Compound & Space group & Method & Result \\
\hline
Ac$_2$Te$_6$Tl$_3$U & No. 12 & r2SCAN+rVV10 & CBM effective mass 0.70 m_e \\
Y2BiRuO8 & Cmmm & r²SCAN & Ru 4d orbital occupancy per atom 5.6; mean energy of the filled ruthenium 4d states measured from the valence band edge -4.02 eV; O 2p orbital occupancy per atom 4.9; mean energy of the filled oxygen 2p states measured from the valence band edge -2.84 eV \\
SnAs2Te4 & R-3m & r2SCAN+rVV10 shifted to the HSE06 gap & n(E ⊥ c) at 589 nm 4.42; refractive index at 589 nm for light polarized along c 4.84 \\
Cl$_6$CsHg$_2$Tl & No. 15 & r2SCAN+rVV10 & distance between the nearest mercury and chlorine atoms 2.35 angstrom; distance between the nearest thallium and chlorine atoms 3.09 angstrom; distance between the nearest cesium and chlorine atoms 3.37 angstrom \\